crystal; space group; theory; ε1 at 633 nm; imaginary part of the dielectric function at 633 nm
Ca2Au9Sn; R-3m, rhombohedral; DFT-r2SCAN; -11; 12
Cs3Tl2MgBr9; P-3m1, trigonal; r2SCAN+rVV10; 4.1; 1.6